In4P2NSb (space group #160) (-0.5% biaxial strain parallel to (0001)) was studied in r2SCAN, where its volume per atom equals 24.9 Å³ per atom.